Computed values

## Br6InPbSc (P312, trigonal)
r2SCAN meta-GGA results
formation energy from the elements: -1.51 eV atom⁻¹